{"compound": "first transition state in the aqueous cleavage of the Ga-As bond of Ga(OH)2(H2O)-AsH2 (a cluster model of GaAs) by acid hydrolysis with H3O⁺", "system": "2 further explicit waters, etchant at 1 mol/L, hydrolysis; at this point: 3 H transfers", "method": "ωB97M-V/SMD//B3LYP-D4", "Ga-As Wiberg bond order (bond to the leaving group)": 0.83, "intrinsic atomic orbital charge on the central Ga [e]": 1.17, "intrinsic atomic orbital charge on the leaving As [e]": 0.14}